Calculations on CuAl2-type dimolybdenum boride(001) with the study of adsorption in HSE06 (starting from r2SCAN's structures) yield an energy of hydrogen adsorption with the Heyd–Scuseria–Ernzerhof (HSE06) functional of -1.077 eV.

Calculations on Ni$_{2}$PtSi$_{4}$(10$\bar{1}$1) (R$\bar{3}$m, #166) with the study of adsorption in HSE06 (starting from r2SCAN's structures) yield an energy of hydrogen adsorption with the Heyd–Scuseria–Ernzerhof (HSE06) functional of -0.64 eV, an energy of adsorption of CH$_{3}$ from the Heyd–Scuseria–Ernzerhof (HSE06) functional of -0.34 eV and a HSE06 adsorption energy of H relative to that of CH$_{3}$ of -0.30 eV.